{"compound": "Sc2YAlN4", "space_group": "P4mm", "method": "r²SCAN", "harmonic mean of the directional hole effective masses [m_e]": 0.433}
{"compound": "C4H10", "space_group": "P21/c", "system": "-3.6% biaxial strain in the (001) plane", "method": "MGGAC", "remark": "doubtful", "harmonic mean of the directional hole effective masses [m_e]": 2.756}
{"compound": "CoZrLiSi", "space_group": "F4̄3m", "method": "r2SCAN-L", "harmonic mean of the directional hole effective masses [m_e]": 1.242}
{"compound": "LaClAt₂", "space_group": "R3m", "system": "(0001) in-plane biaxial strain of +3%, no out-of-plane cell relaxation", "method": "r2SCAN+D3(BJ)", "harmonic mean of the directional hole effective masses [m_e]": 0.584, "strain energy per atom [meV per atom]": 17.10, "average in-plane normal stress (+ tensile, − compressive) [GPa]": 2.232}
{"compound": "TiCdP₂O₈", "space_group": "C2/m", "method": "r²SCAN", "harmonic mean of the directional hole effective masses [m_e]": 2.207}
{"compound": "C₅FeO₅", "space_group": "C2/c", "system": "at 6 GPa", "method": "HLE17", "remark": "doubtful", "harmonic mean of the directional hole effective masses [m_e]": 7.216}
{"compound": "GdOH", "space_group": "R-3m", "method": "HSE", "harmonic mean of the directional hole effective masses [m_e]": 0.822, "max. atomic spin moment ms [μ_B]": 6.845}
{"compound": "PbB₂O₄", "space_group": "Cccm", "method": "SCAN", "harmonic mean of the directional hole effective masses [m_e]": 1.570, "median optical excitation energy [eV]": 8.142}
{"compound": "CaAsO3", "space_group": "R-3", "method": "r²SCAN", "remark": "doubtful", "harmonic mean of the directional hole effective masses [m_e]": 0.990}
{"compound": "GaAgO₂", "space_group": "Pna2₁", "system": "+1% (100) biaxial strain", "method": "GGA-PBEsol", "remark": "doubtful: the gap is so narrow that the bands may be inverted", "harmonic mean of the directional hole effective masses [m_e]": 3.258}
{"compound": "SnZrLi₈O₈", "space_group": "Amm2", "method": "MS0", "remark": "doubtful", "harmonic mean of the directional hole effective masses [m_e]": 5.178}
{"compound": "WMoZrO₈", "space_group": "Cm", "system": "+0.75% [010] uniaxial strain", "method": "GGA-PBEsol", "remark": "doubtful", "harmonic mean of the directional hole effective masses [m_e]": 1.951}
{"compound": "Al₃ScN₄", "space_group": "R3m", "system": "-2.25% (112̄0) biaxial strain", "method": "r²SCAN", "harmonic mean of the directional hole effective masses [m_e]": 1.083, "strain energy per atom [meV per atom]": 14.83, "average in-plane normal stress (+ tensile, − compressive) [GPa]": -9.089}
{"compound": "Ta₂BiInO₈", "space_group": "I4̄", "method": "PBEsol+U", "harmonic mean of the directional hole effective masses [m_e]": 1.775}
{"compound": "Ca₃SrPo₄", "space_group": "Pm3̄m", "system": "+1.5% (110) biaxial strain", "method": "r²SCAN", "harmonic mean of the directional hole effective masses [m_e]": 0.281, "median optical excitation energy [eV]": 4.752, "strain energy per atom [meV per atom]": 3.192, "average in-plane normal stress (+ tensile, − compressive) [GPa]": 0.983}
{"compound": "Zn₃Cd₂Mg₃S₈", "space_group": "Cm", "system": "at 12 GPa", "method": "GGA-PBEsol", "harmonic mean of the directional hole effective masses [m_e]": 0.566}